Computed values

reaction Mo(N(CH3)2)3N* + H* → Mo(N(CH3)2)2N* + HN(CH3)2* on Mo/N-terminated β-Mo2N(001); harmonic transition-state theory on rev-vdW-DF2 (remark: this method missed its lab check on barriers); log10 of the forward rate constant in s⁻¹ at 200 °C, per site at unit coverages -3.4; log10 of the forward rate constant in s⁻¹ at 300 °C, per site at unit coverages -0.6; log10 of the forward rate constant in s⁻¹ at 400 °C, per site at unit coverages 1.5; log10 of the reverse reaction rate per site in s⁻¹ at unit coverages and 300 °C 0.3
CH3CHCH2 on N/Ti-terminated TiN(100); detailed balance with unit sticking on optB88-vdW//rev-vdW-DF2 (remark: the same calculation in rev-vdW-DF2 missed its lab check on binding energies); log10(k_des/s⁻¹) at 200 °C 10.4; log10(k_des/s⁻¹) at 300 °C 11.4; log10(k_des/s⁻¹) at 400 °C 12.0